At the r2SCAN meta-GGA level, a neutral N vacancy in ErWN2 in Pnma (N-rich) shows an energy of formation of 2.4 eV.

According to DFT-LDA, Sc6N5(10-1) surface in C2/m, #12 has a surface energy γ of 1.5 J m-2.

According to r2SCAN meta-GGA, Pd3Se4 in R-3m, #166 has a calculated density of 5.01 g/cm3, a signed distance to the hull of all other phases (positive above) of 214 meV/atom and a cohesive energy of the solid of 3.35 eV/atom.

At the HSE06 hybrid DFT level, BiSc31O32(O2)16 in Cm, #8 shows a theoretical band gap in the presence of spin-orbit coupling of 4.34 eV.

According to r²SCAN+rVV10, Sc2SiSe in R-3m, #166 has a net magnetic moment μ of 0.0 μB per atom.

At the a learned potential, in random cells that it relaxed and DFT didn't level, ScHf5N4 in C2/m, #12 (pair: Hf Sc) shows an ordering energy ΔE_ord from a machine-learned interatomic potential, in cells optimised with that potential and not with DFT of 16 meV/atom.

At the r²SCAN, for its lowest face level, ScZrN2 in P4/mmm, #123 shows a surface energy of 1.50 J m-2 and a workfunction ϕ of 2.04 eV.

At the r2SCAN meta-GGA level, Fe2TiGa(311) surface in Fm-3m, #225 shows a r²SCAN ΔE_ads(O) of -2.098 eV.

At the r²SCAN's bands and phonons, by Fröhlich's formula level, BaZn(BO3)F in P-6, #174 shows a Fröhlich polaron coupling constant for the carrier type with stronger coupling, using phonons from r2SCAN of 6.4.

At the HSE06 hybrid DFT level, BeSiAsP in I212121, #24 shows a theoretical energy band gap of 1.5 eV.

At the r2SCAN meta-GGA level, Hf4Fe4Ge7(100) surface in I4/mmm, #139 shows a surface energy γ of 1.6 J m-2.

At the r2SCAN meta-GGA level, a neutral O vacancy in Zn3Ru4O12 in Im-3 (O-rich) shows an energy of formation of 3.4 eV.

At the RPBE level, the (110) surface of ZnInGeAs3 in I-42d (remark: relaxed again to a volume 9% larger than its try's) shows a hydrogen adsorption energy calculated with the RPBE functional of -0.01 eV.

According to r2SCAN meta-GGA, Bi8NiAl7(BO3)16 in C2, #5 has a shear modulus of 20 GPa and a Young's modulus E of 48 GPa.

At the r²SCANh level, ilmenite magnesium metastannate shows a net magnetic moment μ of 0.0 μB per atom.

At the r2SCAN meta-GGA level, Sr3Ga2O6 in I4/mmm shows an energy of the self-trapped hole level above the valence band maximum of 0.82 eV and a STH binding energy of 0.241 eV.

At the r²SCAN+U level, Y16BiMo15O48 in P-1 shows a volume of 13 Å^3/atom.

At the r²SCAN+rVV10 level, the (111) surface of yellow-phase CsSnI3 in Pnma (remark: perhaps lowered by a distortion) shows a surface energy γ of 0.2 J m-2.

According to r2SCAN meta-GGA, dilute-limit Mg incorporation in niobium subcarbide in P-3m1, #164 has a solution energy of Mg on the Nb site of 1.65 eV, an enthalpy of solution of Mg substituting for Nb at the solubility limit of 1.65 eV and a relaxation volume of Mg on the Nb site of 0.5 Å3.

According to r2SCAN meta-GGA, the (001) surface of Sc3Pt7Si4 in C2/m has a work function φ of 3.7 eV.

At the r2SCAN meta-GGA level, dilute-limit Mn incorporation in Ta2Mo2C3 in C2/m, #12 shows an E_sol(Mn) of 0.30 eV, an E_sol(Mn) at the solubility limit of 0.33 eV and a relaxation volume of the Mn solute of -0.8 Å3.

According to r²SCAN, against HSE06's band edges, interstitial O (O_i) in orthorhombic barium indium oxide has a depth ΔE of the deepest defect level from the closer of E_c and E_v of 0.96 eV.

At the r2SCAN meta-GGA level, Ti3GaO in Pm-3m, #221 shows a bulk elastic modulus of 144 GPa.

According to r2SCAN meta-GGA, U2Ru5In(201) surface in Pbam, #55 has a work function φ of 4.0 eV.